1. yttrium cadmium oxide Y2Cd6O9 [P-31m]: r²SCAN theoretical least direct gap 1.48 eV
2. MgTa2S6 [C2/m]: HSE theoretical least direct gap 0.57 eV
3. TlSbTeSe [P2_1/m]: HSE theoretical least direct gap 0.92 eV
4. GeAs2Te4 [R-3m]: GGA-PBE theoretical least direct gap 0.35 eV
5. barium erbium oxide Ba3Er4O9 [R32]: HSE (remark: 4f levels left out) theoretical least direct gap 4.83 eV
6. copper magnesium sulfide Cu4Mg5S7 [P-3m1]: HSE theoretical least direct gap 1.71 eV
7. MgAs2O6 [P-31m]: HSE theoretical least direct gap 5.42 eV
8. lithium thallium zinc telluride LiTlZn2Te4 [I-42m]: HSE theoretical least direct gap 1.54 eV
9. lead bismuth fluoride PbBi2F8 [C2/m]: HSE theoretical least direct gap 5.86 eV
10. CO2 [Pa-3]: HSE theoretical least direct gap 8.63 eV
11. MgPo [P63mc]: HSEsol theoretical least direct gap 1.82 eV, density 5.37 g/cm³, energy above competing phases -349 meV/atom [experiment: MgPo (NiAs type, P63/mmc): density = 6.7 g/cm³ (calculated from lattice parameters)]
12. rubidium manganese arsenide RbMnAs [P4/nmm]: r2SCAN+rVV10 theoretical least direct gap 1.22 eV